Computed values

When Al$_2$TeSe$_4$ in #87 (evaluated at temperature T = 600 K) is calculated with r2SCAN+rVV10, the median mean free path (MFP) of heat-conducting phonons is 26 nm, the median speed of heat-carrying phonons is 2.0 km s⁻¹ and the median lifetime of the phonons responsible for heat conduction is 11 ps.
When RhSbSe in P213 is calculated with r2SCAN + SOC (remark: The undoped crystal's own electrons and holes change the coefficient by 10 μV/K or more up to 10¹⁹ per cm³ at 900 K, and the second set's often at heavier doping and lower temperature too. Those values hang on the gap, and on giving electrons and holes the same relaxation time. r2SCAN usually makes a gap too narrow. HSE06 gives these bands a gap of 1.13 eV), the thermoelectric power of the undoped crystal at 600 K is 427 μV K⁻¹ and the thermoelectric power of the undoped crystal at 900 K is 224 μV K⁻¹.